Computed values

## ordered Ta0.5Nb0.5N (P3m1, #156)
r²SCAN results
formation energy: -1.33 eV/atom

## Pb3CdTe4 (Pm-3m, #221)
r²SCAN+rVV10 results
formation energy: -0.44 eV/atom

## WSb2O6 (Pc, #7)
r²SCAN results
formation energy: -1.83 eV/atom

## Nb10C7 (C2/m, #12)
r²SCAN results
formation energy: -0.61 eV/atom

## Na2NiBeGa4As3 (R3m, #160)
r²SCAN results
formation energy: -0.44 eV/atom

## ScZr2N3 (Pnnm, #58)
r²SCAN results
formation energy: -2.06 eV/atom

## Ti2Nb3Co4CuGe5 (I-4m2, #119)
r²SCAN results
formation energy: -0.51 eV/atom

## MgTe (F-43m)
HSE06+D3 results
formation energy: -0.97 eV/atom
measured: MgTe (wurtzite (B4), P63mc): formation enthalpy -208 kJ/mol (298 K)

## La2AsTe (R-3m, #166)
r²SCAN+rVV10 results
formation energy: -1.91 eV/atom

## Cu3O4 (P4/mnc, #128)
r²SCAN+U results
formation energy: -0.58 eV/atom

## Li4In7AlGe4Sb4 (P2, #3)
r²SCAN+rVV10 results
formation energy: -0.25 eV/atom

## T2-MgAl2C2 (P-3m1, #164)
r²SCANh results
formation energy: -0.20 eV/atom